Computed values

According to r²SCAN+rVV10, a metal–ferroelectric–metal stack (P4mm KNbO3 (001) film, RuAl (001) electrodes with Ru termination, short-circuited) (thickness 17 cation planes, terminated by KO, RuAl in the CsCl structure strained to match the ferroelectric, abrupt junctions, single-domain state, plane 1 at the interface that P points away from) (remark: not checked against measurements; the electrode is strained by up to 5.8%) has an out-of-plane polar cation-anion offset in cation plane 1 of 0.35 Å, an out-of-plane polar cation-anion offset in cation plane 2 of 0.11 Å, an out-of-plane polar cation-anion offset in cation plane 3 of 0.11 Å, an out-of-plane polar cation-anion offset in cation plane 4 of 0.14 Å, an out-of-plane polar cation-anion offset in cation plane 5 of 0.09 Å and an out-of-plane polar cation-anion offset in cation plane 6 of 0.14 Å. According to r²SCAN+rVV10, a C atom (in C4H10Al; bonded to 3 H and C; one of 2 alike) of the adsorbed product of the step O-H* + AlEt3 → O-AlEt2* + C2H6 on hydroxylated α-Al2O3(0001) slab carrying 15.3 bridging OH groups per square nanometer of surface (θ = 0.73 nm⁻²) (remark: the product may have lower forms) has a bond length C-H of 1.09 Å, a bond length C-C of 1.54 Å and a height above the adsorbate-free surface's top heavy atom of 3.2 Å.